Computed values

Calculations on NiAgIn4 (I422) (+0.5% biaxial strain in the (001) plane) with PBE yield a unit-cell parameter a of 6.824 Å, a lattice parameter c of 5.449 Å, a theoretical density of 8.189 g/cm3, a ⟨d_NN⟩ of 2.844 Å, a minimum distance from In to its nearest neighbors of 2.903 Å and a longest In–neighbour distance in the first coordination sphere of 3.625 Å.

Calculations on ScGaAl2O6 (No. 146) with PBEsol yield a unit-cell parameter a of 4.987 Å, a lattice parameter c of 13.35 Å, a theoretical density of 4.583 g/cm3 and a ⟨d_NN⟩ of 1.912 Å.